Simulation summary

r2SCAN meta-GGA predicts that a Si dangling bond (backed by three Si, a centre of the Pb family) near the interface of Si(001) surface covered with Si₂N₂O (0.8 Å into the Si from interface 1, total charge 0, reaction: Si-H + H′2 → Si-H′ + HH′) (remark: one path at one site in one model; only H's modes are counted; the same calculation in HSE06 missed its lab check) has a ZPE correction to the forward barrier (H) of -0.057 eV, a zero-point vibrational energy (ZPVE) correction to the forward barrier height, deuterium case of -0.041 eV, a ΔE_ZPE,rev (H) of -0.055 eV, a ZPE correction to the reverse activation energy (D) of -0.039 eV, a reaction-energy shift from zero-point motion for ¹H of -0.002 eV and a ZPE correction to ΔE_rxn with D in place of H of -0.002 eV.

r2SCAN meta-GGA predicts that an ordinary C–C bond in the vicinity of the interface of SiO₂ with the polar surfaces of 4H-SiC (model 4) (1.1 Å into the 4H-SiC from interface 1, the Si face, (0001), of 4H-SiC against SiO2, total charge 0, reaction: C-C + H2 → C-H + H-C) (remark: one path at one site in one model; only H's modes are counted; not checked against measurements) has a ZPE correction to the forward barrier (H) of 0.014 eV, a zero-point vibrational energy (ZPVE) correction to the forward barrier height, deuterium case of 0.010 eV, a ΔE_ZPE,rev (H) of -0.232 eV, a ZPE correction to the reverse activation energy (D) of -0.164 eV, a reaction-energy shift from zero-point motion for ¹H of 0.247 eV and a ZPE correction to ΔE_rxn with D in place of H of 0.175 eV.

r2SCAN meta-GGA gives an O vacancy near the interface of amorphous Al2O3 on amorphous In3GaZn2O8 (0.4 Å into the amorphous In3GaZn2O8 from interface 1, total charge 0, reaction: the O vacancy + H2 → 2 H on its cations) (remark: one path at one site in one model; only H's modes are counted; not checked against measurements) a ZPE correction to the forward barrier (H) of -0.114 eV, a zero-point vibrational energy (ZPVE) correction to the forward barrier height, deuterium case of -0.080 eV, a ΔE_ZPE,rev (H) of -0.106 eV, a ZPE correction to the reverse activation energy (D) of -0.075 eV, a reaction-energy shift from zero-point motion for ¹H of -0.008 eV and a ZPE correction to ΔE_rxn with D in place of H of -0.006 eV.

r2SCAN meta-GGA gives a regular Ge-Ge bond near the nitrided GeO₂/Ge(001) interface (1.1 Å into the Ge from interface 2, total charge +1, reaction: Ge-H-Ge → Ge-Ge + H on a nearby anion) (remark: one path at one site in one model; the products have a lower arrangement; only H's modes are counted; not checked against measurements) a ZPE correction to the forward barrier (H) of -0.045 eV, a zero-point vibrational energy (ZPVE) correction to the forward barrier height, deuterium case of -0.032 eV, a ΔE_ZPE,rev (H) of -0.146 eV, a ZPE correction to the reverse activation energy (D) of -0.103 eV, a reaction-energy shift from zero-point motion for ¹H of 0.101 eV and a ZPE correction to ΔE_rxn with D in place of H of 0.071 eV.

r²SCAN+rVV10 predicts that a regular Hf-O bond near the interface of amorphous HfO2 on monolayer MoS2 (2.1 Å into the amorphous HfO2 from interface 1, total charge 0, reaction: Hf-O + H2 → Hf-H + H-O) (remark: one path at one site in one model; only H's modes are counted; not checked against measurements) has a ZPE correction to the forward barrier (H) of -0.057 eV, a zero-point vibrational energy (ZPVE) correction to the forward barrier height, deuterium case of -0.040 eV, a ΔE_ZPE,rev (H) of -0.095 eV, a ZPE correction to the reverse activation energy (D) of -0.067 eV, a reaction-energy shift from zero-point motion for ¹H of 0.038 eV and a ZPE correction to ΔE_rxn with D in place of H of 0.027 eV.

r2SCAN meta-GGA gives a Ge dangling bond (backed by two Si and one Ge) near the interface of SiO2 on relaxed Si0.5Ge0.5(001) (0.5 Å into the Si0.5Ge0.5 from interface 2, total charge 0, reaction: Ge• + H2 → Ge-H + H) (remark: one path at one site in one model; the released atom ends up bonded, not free; more than one step, with one saddle converged; only H's modes are counted; the same calculation in HSE06 missed its lab check) a ZPE correction to the forward barrier (H) of -0.082 eV, a zero-point vibrational energy (ZPVE) correction to the forward barrier height, deuterium case of -0.058 eV, a ΔE_ZPE,rev (H) of -0.184 eV, a ZPE correction to the reverse activation energy (D) of -0.130 eV, a reaction-energy shift from zero-point motion for ¹H of 0.101 eV and a ZPE correction to ΔE_rxn with D in place of H of 0.072 eV.

r2SCAN meta-GGA predicts that an N vacancy near the Si₃N₄/polar-GaN interfaces (3.9 Å into the GaN from interface 1, the Ga face, (0001), of GaN against Si3N4, total charge +2, reaction: H in the N vacancy → the vacancy + H on a nearby anion) (remark: one path at one site in one model; a higher saddle may be missing; the products have a lower arrangement; only H's modes are counted; not checked against measurements) has a ZPE correction to the forward barrier (H) of -0.014 eV, a zero-point vibrational energy (ZPVE) correction to the forward barrier height, deuterium case of -0.010 eV, a ΔE_ZPE,rev (H) of -0.179 eV, a ZPE correction to the reverse activation energy (D) of -0.126 eV, a reaction-energy shift from zero-point motion for ¹H of 0.164 eV and a ZPE correction to ΔE_rxn with D in place of H of 0.116 eV.

r2SCAN meta-GGA gives V_O near the a-HfO₂/a-InGa₃Zn₂O₈ interface (5.8 Å into the amorphous HfO2 from interface 1, total charge +1, reaction: H in the O vacancy → the vacancy + H on a nearby anion) (remark: one path at one site in one model; may include a change elsewhere in the stack; a lower spin state wasn't relaxed; only H's modes are counted; not checked against measurements) a ZPE correction to the forward barrier (H) of -0.066 eV, a zero-point vibrational energy (ZPVE) correction to the forward barrier height, deuterium case of -0.047 eV, a ΔE_ZPE,rev (H) of -0.192 eV, a ZPE correction to the reverse activation energy (D) of -0.136 eV, a reaction-energy shift from zero-point motion for ¹H of 0.126 eV and a ZPE correction to ΔE_rxn with D in place of H of 0.089 eV.

r2SCAN meta-GGA gives a Ge dangling bond backed by two Si and one Ge near the interface of SiO₂ on relaxed Si₀.₂₅Ge₀.₇₅(001) (1.4 Å into the Si0.25Ge0.75 from interface 1, total charge +1, reaction: Ge-H + H in a bond of the channel → bare Ge + H2) (remark: one path at one site in one model; the reactants have a lower arrangement; only H's modes are counted; the same calculation in HSE06 missed its lab check) a ZPE correction to the forward barrier (H) of -0.093 eV, a zero-point vibrational energy (ZPVE) correction to the forward barrier height, deuterium case of -0.066 eV, a ΔE_ZPE,rev (H) of -0.057 eV, a ZPE correction to the reverse activation energy (D) of -0.040 eV, a reaction-energy shift from zero-point motion for ¹H of -0.036 eV and a ZPE correction to ΔE_rxn with D in place of H of -0.026 eV.

r2SCAN meta-GGA predicts that a missing O atom near the interface of noncrystalline Al₂O₃ with the β-Ga₂O₃(-201) surface (0.7 Å into the amorphous Al2O3 from interface 2, total charge 0, reaction: the O vacancy + H2 → 2 H on its cations) (remark: one path at one site in one model; only H's modes are counted; not checked against measurements) has a ZPE correction to the forward barrier (H) of -0.123 eV, a zero-point vibrational energy (ZPVE) correction to the forward barrier height, deuterium case of -0.087 eV, a ΔE_ZPE,rev (H) of -0.100 eV, a ZPE correction to the reverse activation energy (D) of -0.071 eV, a reaction-energy shift from zero-point motion for ¹H of -0.023 eV and a ZPE correction to ΔE_rxn with D in place of H of -0.016 eV.

r2SCAN meta-GGA predicts that nitrogen vacancy (V_N) in the vicinity of the Si₃N₄/Si(001) interface (0.1 Å into the Si from interface 1, total charge +2, reaction: H in the N vacancy → the vacancy + H on a nearby anion) (remark: one path at one site in one model; the products have a lower arrangement; only H's modes are counted; not checked against measurements) has a ZPE correction to the forward barrier (H) of -0.080 eV, a zero-point vibrational energy (ZPVE) correction to the forward barrier height, deuterium case of -0.056 eV, a ΔE_ZPE,rev (H) of -0.186 eV, a ZPE correction to the reverse activation energy (D) of -0.131 eV, a reaction-energy shift from zero-point motion for ¹H of 0.106 eV and a ZPE correction to ΔE_rxn with D in place of H of 0.075 eV.

r2SCAN meta-GGA predicts that near-interface oxygen vacancy in a-SiO₂/a-InGaZnO₄, structural model 2 (1.3 Å into the amorphous InGaZnO4 from interface 2, total charge +2, reaction: H in the O vacancy + H on a nearby anion → the vacancy + H2) (remark: one path at one site in one model; the reactants have a lower arrangement; only H's modes are counted, with one too many at the saddle; not checked against measurements) has a ZPE correction to the forward barrier (H) of -0.099 eV, a zero-point vibrational energy (ZPVE) correction to the forward barrier height, deuterium case of -0.070 eV, a ΔE_ZPE,rev (H) of -0.046 eV, a ZPE correction to the reverse activation energy (D) of -0.032 eV, a reaction-energy shift from zero-point motion for ¹H of -0.053 eV and a ZPE correction to ΔE_rxn with D in place of H of -0.038 eV.

r2SCAN meta-GGA gives a threefold-coordinated Si atom with one dangling bond and three Si neighbours, near the interface between HfO₂ and Si(001) (0.6 Å into the Si from interface 1, the upper (001) face of Si against HfO2, total charge 0, reaction: among the atoms of Si• + HF, a step that breaks Si-Si, Hf-F and O-H and forms Si-F, Si-H and O-Hf) (remark: one path at one site in one model; a more direct path may be much lower; an end point may not be fully relaxed; more than one step, with one saddle converged; the path dips below its end; only H's modes are counted, with one too many at the saddle; not checked against measurements) a ZPE correction to the forward barrier (H) of -0.049 eV, a zero-point vibrational energy (ZPVE) correction to the forward barrier height, deuterium case of -0.035 eV, a ΔE_ZPE,rev (H) of 0.028 eV, a ZPE correction to the reverse activation energy (D) of 0.020 eV, a reaction-energy shift from zero-point motion for ¹H of -0.078 eV and a ZPE correction to ΔE_rxn with D in place of H of -0.055 eV.

r2SCAN meta-GGA predicts that Si• with Ge, O and Si back bonds near the interface of HfO₂/SiO₂ on Si₀.₇₅Ge₀.₂₅(001) coherently strained to Si (0.6 Å into the Si0.75Ge0.25 from interface 1, the upper (001) face of Si0.75Ge0.25 against SiO2, total charge 0, reaction: Si-H + HCl → Si-Cl + H2) (remark: one path at one site in one model; an end point may not be fully relaxed; only H's modes are counted, with one too many at the saddle; not checked against measurements) has a ZPE correction to the forward barrier (H) of 0.000 eV, a zero-point vibrational energy (ZPVE) correction to the forward barrier height, deuterium case of 0.000 eV, a ΔE_ZPE,rev (H) of 0.068 eV, a ZPE correction to the reverse activation energy (D) of 0.048 eV, a reaction-energy shift from zero-point motion for ¹H of -0.068 eV and a ZPE correction to ΔE_rxn with D in place of H of -0.048 eV.

r2SCAN meta-GGA predicts that normal O site near the interface of an amorphous Al₂O₃ film on amorphous InGaZn₄O₇ (6.4 Å into the amorphous InGaZn4O7 from interface 1, total charge +1, reaction: O-H → H on another O, sought towards the channel's middle) (remark: one path at one site in one model; the products have a lower arrangement; only H's modes are counted; not checked against measurements) has a ZPE correction to the forward barrier (H) of -0.124 eV, a zero-point vibrational energy (ZPVE) correction to the forward barrier height, deuterium case of -0.088 eV, a ΔE_ZPE,rev (H) of -0.122 eV, a ZPE correction to the reverse activation energy (D) of -0.086 eV, a reaction-energy shift from zero-point motion for ¹H of -0.002 eV and a ZPE correction to ΔE_rxn with D in place of H of -0.001 eV.

r2SCAN meta-GGA gives a Ge dangling-bond defect (three Si nearest neighbors) near the interface of SiO₂ with (001)-oriented relaxed Si₀.₇₅Ge₀.₂₅ (0.5 Å into the Si0.75Ge0.25 from interface 2, total charge 0, reaction: Ge• + H2 → Ge-H + H) (remark: one path at one site in one model; the end was held apart, and is no minimum; a doubtful saddle; no saddle lies above both ends; only H's modes are counted; the same calculation in HSE06 missed its lab check) a ZPE correction to the forward barrier (H) of -0.100 eV, a zero-point vibrational energy (ZPVE) correction to the forward barrier height, deuterium case of -0.071 eV, a ΔE_ZPE,rev (H) of 0.000 eV, a ZPE correction to the reverse activation energy (D) of 0.000 eV, a reaction-energy shift from zero-point motion for ¹H of -0.100 eV and a ZPE correction to ΔE_rxn with D in place of H of -0.071 eV.

r2SCAN meta-GGA predicts that an O vacancy near the interface of nitrided SiO2 on Si(001) (0.2 Å into the amorphous SiO2 from interface 1, total charge 0, reaction: Si-Si + H2 → Si-H + H-Si) (remark: one path at one site in one model; an end point may not be fully relaxed; only H's modes are counted; not checked against measurements) has a ZPE correction to the forward barrier (H) of -0.120 eV, a zero-point vibrational energy (ZPVE) correction to the forward barrier height, deuterium case of -0.085 eV, a ΔE_ZPE,rev (H) of -0.186 eV, a ZPE correction to the reverse activation energy (D) of -0.131 eV, a reaction-energy shift from zero-point motion for ¹H of 0.066 eV and a ZPE correction to ΔE_rxn with D in place of H of 0.047 eV.

r2SCAN meta-GGA predicts that a missing O atom near the interface of noncrystalline SiO₂ with the β-Ga₂O₃(-201) surface (1.0 Å into the β-Ga2O3 from interface 1, total charge +1, reaction: H in the O vacancy → the vacancy + H on a nearby anion) (remark: one path at one site in one model; only H's modes are counted; not checked against measurements) has a ZPE correction to the forward barrier (H) of -0.088 eV, a zero-point vibrational energy (ZPVE) correction to the forward barrier height, deuterium case of -0.062 eV, a ΔE_ZPE,rev (H) of -0.172 eV, a ZPE correction to the reverse activation energy (D) of -0.121 eV, a reaction-energy shift from zero-point motion for ¹H of 0.084 eV and a ZPE correction to ΔE_rxn with D in place of H of 0.059 eV.

r2SCAN meta-GGA gives a Ga DB (As_2O back-bonded) near Al₂O₃/In₀.₅Ga₀.₅As(001) with cation termination (0.5 Å into the In0.5Ga0.5As from interface 2, the lower cation-terminated (001) face of In0.5Ga0.5As against Al2O3, total charge 0, reaction: Ga-H + H′2 → Ga-H′ + HH′) (remark: one path at one site in one model; the reactants have a lower arrangement; only H's modes are counted; not checked against measurements) a ZPE correction to the forward barrier (H) of 0.010 eV, a zero-point vibrational energy (ZPVE) correction to the forward barrier height, deuterium case of 0.007 eV, a ΔE_ZPE,rev (H) of -0.047 eV, a ZPE correction to the reverse activation energy (D) of -0.033 eV, a reaction-energy shift from zero-point motion for ¹H of 0.056 eV and a ZPE correction to ΔE_rxn with D in place of H of 0.040 eV.

r2SCAN meta-GGA predicts that normal O site near the interface of an amorphous Al₂O₃ film on amorphous InGaZnO₄ (1.5 Å into the amorphous InGaZnO4 from interface 1, total charge +1, reaction: O-H → H on another O, sought towards the channel's middle) (remark: one path at one site in one model; only H's modes are counted; not checked against measurements) has a ZPE correction to the forward barrier (H) of -0.139 eV, a zero-point vibrational energy (ZPVE) correction to the forward barrier height, deuterium case of -0.098 eV, a ΔE_ZPE,rev (H) of -0.139 eV, a ZPE correction to the reverse activation energy (D) of -0.099 eV, a reaction-energy shift from zero-point motion for ¹H of 0.001 eV and a ZPE correction to ΔE_rxn with D in place of H of 0.000 eV.